Calculated properties

Compound & Case & Method & Remark & Harmonic wavenumber of the guest with the glass held still (highest mode) [cm-1] & Harmonic wavenumber of the guest with the glass held still (2nd highest mode) [cm-1] \\
\hline
amorphous Nb2O5 & one Ar atom, at one cell's bottleneck, in a ring of 6 Nb and 6 O atoms, centred 1.82 Å from the nearest atom of the undisturbed glass, closest contact Ar to O 2.63 Å, at the transition state & r²SCAN+rVV10 & a learned potential made the glass; bonds of the glass change; the top is approximate, as no saddle converged & 250 & 190 \\